crystal	space group	system	theory	Seebeck coefficient at 300 K (doping 1e+18 per cm³) [μV/K]	Seebeck coefficient at 300 K (doping 1e+19 per cm³) [μV/K]	Seebeck coefficient at 300 K (doping 1e+20 per cm³) [μV/K]	Seebeck coefficient at 300 K (doping 1e+21 per cm³) [μV/K]
Ta2O5	C2	electrons	HSE06 with spin–orbit coupling	-583	-385	-198	-72
rock-salt magnesium sulfide	-	valence-band holes	r²SCAN with spin–orbit coupling	630	433	246	98
CuAu-ordered Ga2AsP	-	conduction electrons	r²SCAN with spin–orbit coupling	-420	-240	-134	-46
lanthanum tantalate	Pbca	conduction electrons	HSE06 with spin–orbit coupling	-545	-346	-150	-21